Calculated properties

## Ti-Nb-Al compound Ti$_2$NbAl [No. 6]
r2SCAN meta-GGA results
maximum local magnetic moment: 0.63 Bohr magnetons
J$_s$: 0.00 T
magnitude of the spin polarization at the Fermi level: 0.00 %
energy of the lowest non-ferromagnetic order relative to the ferromagnetic state: -9 meV per magnetic atom

## titanium ruthenium oxide TiRu$_2$O$_6$ [No. 58]
r2SCAN+U results
maximum local magnetic moment: 0.94 Bohr magnetons
J$_s$: 0.00 T
energy of the lowest non-ferromagnetic order relative to the ferromagnetic state: -81 meV per magnetic atom

## tin vanadium fluoride SnVF$_4$ [No. 33]
r2SCAN+U+rVV10 results
remark: the magnetic order is undecided
maximum local magnetic moment: 2.26 Bohr magnetons
J$_s$: 0.42 T
energy of the lowest non-ferromagnetic order relative to the ferromagnetic state: 0.0 meV per magnetic atom

## nickel palladium selenide NiPd$_3$Se [No. 4]
r2SCAN meta-GGA results
remark: the magnetic order is undecided
maximum local magnetic moment: 0.09 Bohr magnetons
J$_s$: 0.02 T
magnitude of the spin polarization at the Fermi level: 4 %
energy of the lowest non-ferromagnetic order relative to the ferromagnetic state: 0.0 meV per magnetic atom